* RhIr5 [P4/mmm]: the RPA on formation and cohesion (on r²SCAN's orbitals) RPA atomization energy per atom 7.02 eV/atom, RPA formation energy -0.036 eV/atom
* monoclinic Ba5SrO6 [C2/m]: the RPA on formation and cohesion (on r²SCAN's orbitals) RPA atomization energy per atom 4.93 eV/atom, RPA formation energy -2.83 eV/atom
* monoclinic Mg2Si2AsP3 [C2]: the RPA on formation and cohesion (on r²SCAN's orbitals) RPA atomization energy per atom 3.56 eV/atom
* tetragonal Zr8N5 [P-4m2]: the RPA on formation and cohesion (on r²SCAN's orbitals) RPA atomization energy per atom 6.93 eV/atom
* cubic Sr6ZrO8 [Fm-3m]: the RPA on formation and cohesion (on r²SCAN's orbitals) RPA atomization energy per atom 5.52 eV/atom
* orthorhombic barium metasilicate: the RPA on formation and cohesion (on r²SCAN's orbitals) RPA atomization energy per atom 5.99 eV/atom, RPA formation energy -3.27 eV/atom [measured: formation enthalpy = -1623.6 kJ/mol (298 K)]
* orthorhombic ruthenium tetraboride [Pmmn]: the RPA on formation and cohesion (on r²SCAN's orbitals) RPA atomization energy per atom 5.84 eV/atom, RPA formation energy -0.05 eV/atom
* cadmoselite (cadmium selenide): the RPA on formation and cohesion (on r²SCAN's orbitals) RPA atomization energy per atom 2.42 eV/atom, RPA formation energy -0.73 eV/atom [measured: cohesive energy = 2.46 eV per atom (Born-Haber cycle), formation enthalpy = -144.8 kJ/mol (hexagonal, 298 K)]
* paraelectric barium aluminate: the RPA on formation and cohesion (on r²SCAN's orbitals) RPA atomization energy per atom 5.97 eV/atom, RPA formation energy -3.39 eV/atom [measured: BaAl2O4 (hexagonal, P63): formation enthalpy = -2324.2 kJ/mol (298 K)]
* tetragonal MnBe3 [P4/mmm]: the RPA on formation and cohesion (on r²SCAN's orbitals) RPA atomization energy per atom 3.15 eV/atom
* orthorhombic Ti3SnO8 [Cmmm]: the RPA on formation and cohesion (on r²SCAN's orbitals) RPA atomization energy per atom 5.92 eV/atom
* orthorhombic Ti2Zn2In [Cmmm]: the RPA on formation and cohesion (on r²SCAN's orbitals) RPA atomization energy per atom 2.98 eV/atom
* rhombohedral Ti2Ni2Be15 [R-3m]: the RPA on formation and cohesion (on r²SCAN's orbitals) RPA atomization energy per atom 3.69 eV/atom
* Li2InO2F [Pmmn]: the RPA on formation and cohesion (on r²SCAN's orbitals) RPA atomization energy per atom 4.17 eV/atom
* hexagonal Ti3C2S [P63/mmc]: the RPA on formation and cohesion (on r²SCAN's orbitals) RPA atomization energy per atom 6.34 eV/atom
* GeTe2 [I-42d]: the RPA on formation and cohesion (on r²SCAN's orbitals) RPA atomization energy per atom 2.79 eV/atom, RPA formation energy -0.023 eV/atom